DFT results

DD-PBE0 on HSE06 geometries gives a Cd_Al center in AlN (charge +1, spin 1, about C1 symmetry) a spin population summed over all Al atoms of 0.00 electrons, a spin population summed over all Cd atoms of 0.10 electrons and a spin population summed over all N atoms of 1.90 electrons. HSE06 predicts that the (Hf_Al–Hf_Al) defect complex in theta-Al2O3 (charge +1, spin 1/2, on the Al site with 6 O at a mean 1.93 Å and the Al site with 6 O at a mean 1.93 Å, about Cs symmetry) has a spin population summed over all Al atoms of 0.03 electrons, a spin population summed over all Hf atoms of 0.69 electrons and a spin population summed over all O atoms of 0.28 electrons. r2SCAN on HSE06 geometries predicts that Al on La's site next to interstitial H in hexagonal La2O3 in P-3m1 (charge 0, spin 1/2, about C1 symmetry) (remark: this charge is never the stable one; the cell is far too small for this state) has a spin population summed over all Al atoms of 0.00 electrons, a spin population summed over all H atoms of 0.00 electrons, a spin population summed over all La atoms of 0.57 electrons and a spin population summed over all O atoms of 0.43 electrons.